## Y7Ir2Te2 in Imm2
r²SCAN results
4d-projected local density of states at the Fermi level per eV per yttrium atom: 0.72
5d-projected local density of states at the Fermi level per eV per iridium atom: 0.21
5s-projected local density of states at the Fermi level per eV per tellurium atom: 0.008
5p-projected local density of states at the Fermi level per eV per tellurium atom: 0.044

## HfTaNb2C4 in P2/m, no. 10
r²SCAN results
5d-projected local density of states at the Fermi level per eV per hafnium atom: 0.20
5d-projected local density of states at the Fermi level per eV per tantalum atom: 0.37
4d-projected local density of states at the Fermi level per eV per niobium atom: 0.63
2p-projected local density of states at the Fermi level per eV per carbon atom: 0.17